Simulation summary

## Ge-terminated Si(001)-(2×1), clean apart from the reaction site, with Ge as the top atomic layer, reaction BH2* → BH* + H* (decomposition of an adsorbed fragment; the group's H moves to a surface Ge atom that is three or more bonds from its site, and its B atom bonds to a surface Ge atom that is bonded to its site) at the two atoms of one dimer (Ge-BH2 and Ge-H), 2.36 nm² cell
transition-state theory on RPBE//r²SCAN+rVV10 results
remark: r2SCAN+rVV10 missed its lab check on barriers; the surface rearranged as it relaxed
log10 of the rate constant of crossing the barrier in s⁻¹ (400 °C): 0.7
log10 of the rate constant of crossing the barrier in s⁻¹ (600 °C): 3.6
log10 of the rate constant of crossing the barrier in s⁻¹ (800 °C): 5.3
log10 of the rate constant of crossing the barrier in s⁻¹ (1000 °C): 6.6

## (001)-(2×1) surface of Si0.75Ge0.25 strained to silicon (−1.0%), hydrogen-terminated away from the reaction site, reaction Si2H6(g) → SiH3* + SiH3* (dissociative adsorption) at the two atoms of one dimer (bare Si and bare Si), 2.36 nm² cell
HSE06-D3(BJ)//r²SCAN+rVV10 results
remark: r2SCAN+rVV10 missed its lab check on barriers; one random arrangement of the alloy
activation barrier (from the adsorbed state): 0.61 eV
transition-state energy (relative to the separated reactants): -0.03 eV
reverse barrier: 2.82 eV
overall barrier (largest rise from any state to a later one): 0.61 eV

## wurtzite AlN with Hf on 4.17% of the cation sites and C on 4.17% of the anion sites, stress-free, one quasi-random Al46Hf2C2N46 cell
LDA results
static permittivity perpendicular to c (at fixed strain): 8.51
static permittivity along c (at fixed strain): 11.72

## a-Al2O3 with OH coverage of 7.2 nm⁻², surface O atom (bonded to 3 Al, and to In of the adsorbate; 1.7 Å below the adsorbate-free surface's top heavy atom) beside reacted InMe3 (split into C2H6In (on O) and CH3 (on Al)), coverage 0.90 per nm²
PBEsol ΔSCF on r²SCAN+rVV10 geometries results
remark: its lab check passed, but had no case like this; one small patch, and a learned potential made the glass; the surface is metastable, as it has a lower form; other products may be lower
core-level O 1s binding energy (from the vacuum level of the adsorbate-free surface, calibrated to one measured line): 536.08 eV
core-level O 1s binding-energy shift (relative to the substrate's own line): 0.03 eV

## water attack on the SiN_x model cluster Si(NHSiH3)2F-NHSiH3 in the aqueous phase with rupture of the Si–N bond, 3 further explicit waters, in pure water, associative path
DLPNO-CCSD(T)/CBS//B3LYP-D4 plus ωB97M-V/SMD solvation results
remark: this method missed its lab check; the change with temperature is unreliable; ωB97M-V's Si-N barriers are far below those from measured etch rates
log10 of the Eyring rate per bond in s⁻¹ (80 °C, in pure water): -0.6
log10 of the Eyring rate per bond in s⁻¹ (160 °C, in pure water): 0.0

## [ScCl2(H2O)5]+ in water, pentagonal bipyramidal, singlet
ωB97M-V/SMD//B3LYP-D4 with no outer waters results
HOMO energy: -10.056 eV
LUMO energy (may be a diffuse state): 0.365 eV
continuum solvation energy: -440.5 kJ/mol
dipole moment (about the center of mass): 20.58 D

## gas-phase reaction AlCl(NH2)2 → AlCl(NH2) + NH2
a collision-limit estimate on ωB97M-V//PBE0-D3(BJ) results
remark: not checked against measurements
log10 of an upper bound on the high-pressure rate constant in s⁻¹ (200 °C): -31.9
log10 of an upper bound on the high-pressure rate constant in s⁻¹ (300 °C): -23.1
log10 of an upper bound on the high-pressure rate constant in s⁻¹ (400 °C): -17.0

## clean (100) facet of the cubic polymorph of TaN (distorted structure), surface Ta atom (bonded to 5 N, and to 2 C of the adsorbate; 0.6 Å below the adsorbate-free surface's top heavy atom; one of 2 alike) beside intact adsorbed pyridine, coverage 0.65 per nm²
RPBE ΔSCF on r²SCAN+rVV10 geometries results
remark: its lab check passed, but had no case like this; the thin slab distorts; the surface is metastable, as it has a lower form; the slab is probably too thin, so it may be 0.4 eV off; its calibration, in a metal, may not carry over
core-level Ta 4f7/2 binding energy (from the Fermi level, calibrated to one measured line): 23.77 eV

## atom of chlorine bound to the Si-terminated (112) face of tetragonal WSi2 already covered with 14.5 extra silicon atoms per square nanometer, 1.24 nm² cell
rev-vdW-DF2 results
remark: the surface itself rearranges; the search may have missed a lower arrangement of the layer
shortest bond from adsorbate Cl to surface Si: 2.10 Å

## the reaction Ru(acac)3* → Ru(acac)2* + acac* on Ru(0001) precovered with 0.6 acac per nm², 1.59 nm² cell, acac: acetylacetonate
harmonic transition-state theory on RPBE//rev-vdW-DF2 results
remark: the barrier may be too high, as the path starts above the reactants' lowest state; any barrier to entering the layer is left out; DFT didn't follow the whole path; may be too fast, as any rise to the separated fragments isn't counted
log10 of the reaction probability per collision from the gas (300 °C, if the layer doesn't block it): -25.3

## monoclinic ZrO2 in P21/c, vacancy of O next to a vacancy of O, charge +1, spin 1/2, on the O site with 4 Zr at a mean 2.21 Å and the O site with 3 Zr at a mean 2.09 Å, about C1 symmetry, nucleus: Zr with 7 O at 2.05 to 2.28 Å, 6.3 Å from the atom with the most spin
HSE06 results
remark: not checked against measurements; the sign means little, as η is near 1
quadrupole coupling eQVzz/h of ⁹¹Zr: 27.1 MHz
field-gradient asymmetry η: 0.98

## a-In–Ga–Zn–O with cation ratio In:Ga:Zn = 1:1:2, O atom (bonded to 1 In, 1 Ga and 2 Zn; 3.23 Å from the defect) at an O vacancy (charge 0; the missing O was bonded to 1 In, 1 Ga and 2 Zn; nearest metals In at 1.5 Å, Zn at 2.2 Å, Zn at 2.3 Å, Ga at 2.7 Å and Zn at 3.5 Å)
r²SCAN results
remark: such values missed their lab check; a learned potential made the glass
quadrupole coupling C_Q of ¹⁷O: 2.95 MHz
field-gradient asymmetry η: 0.72

## gaseous YH(NHMe)2, name: hydridobis(methylamido)yttrium
binary-encounter-Bethe (BEB) theory on Hartree-Fock orbitals with an ωB97M-V threshold results
remark: not checked against measurements; Hartree-Fock's electronic state may differ from DFT's
electron-impact ionization rate coefficient (Maxwellian electrons, kT = 2 eV): 7.7e-16 m³/s
electron-impact ionization rate coefficient (Maxwellian electrons, kT = 3 eV): 5e-15 m³/s
electron-impact ionization rate coefficient (Maxwellian electrons, kT = 5 eV): 2.7e-14 m³/s
electron-impact ionization rate coefficient (Maxwellian electrons, kT = 10 eV): 1.2e-13 m³/s

## interstitial hydrogen near the interface between amorphous Al2O3 and the underlying amorphous InGaZnO4, 4.5 Å into the amorphous InGaZnO4 from interface 1, bonded to 1 O at charge +1, bonded to 1 Ga at charge -1, Fermi level at the VBM of amorphous InGaZnO4, against H2 molecules
HSE06 results
remark: one site in one model; its depth differs with its charge; not checked against measurements
formation energy (charge +1): -3.25 eV

## tetragonal (P42/nmc) ZrO2 with Si on 18.8% of the cation sites, stress-free, one quasi-random Zr26Si6O64 cell
r²SCAN results
remark: not checked against measurements; the tetragonal cell is distorted, and is tetragonal only on average
calculated band gap (counting any defect levels): 4.15 eV

## bare Ir(111) following hydrogen adsorption, 3.9 × 10¹⁴ cm⁻² H added, reaction 1/2 H2(g) → H(surface), 0.76 nm² cell
rev-vdW-DF2//r²SCAN+rVV10 results
remark: r2SCAN+rVV10 missed its lab check
mean reaction energy (from zero up to this coverage): -0.51 eV
mean reaction energy (from 1.3 per nm² up to this coverage): -0.52 eV